* SnBiSbTe4, freestanding sheet, 2L, θ = 180°, Te aligned over a deeper Te atom: HSEsol (remark: doubtful) EA 4.5 eV
* monoclinic Ni3Sn2BiSb (Cm), superlattice with a 1 + 1 repeat: PET-OMat-S (machine-learned potential) bulk elastic modulus 91 GPa
* GeSb2S4, sheet: PET-MAD-S 1.6 (machine-learned potential) (remark: doubtful: it includes the strain energy of another functional's geometry) ΔHf -0.2 eV atom⁻¹
* WS2, sheet: PBE+D3(BJ) EA 3.7 eV